First-principles data

crystal & case & functional & remark & ¹⁷O C_Q [MHz] & asymmetry ηQ of the quadrupole coupling tensor \\
\hline
amorphous indium gallium zinc oxide with an atomic ratio of In:Ga:Zn = 1:4:1 & O atom (of a hydroxyl; neighbours Ga at 1.93 Å (which has 4 O), In at 2.21 Å (5 O); H at 0.974 Å; 0.97 Å from the defect) at interstitial H (charge +1; as a hydroxyl; nearest metals Ga at 2.4 Å, Ga at 2.6 Å, In at 2.6 Å, Zn at 2.8 Å and In at 3.3 Å) & HSE06 on r2SCAN geometries & such values missed their lab check; a learned potential made the glass; includes a lasting rearrangement of the glass & 7.50 & 0.60 \\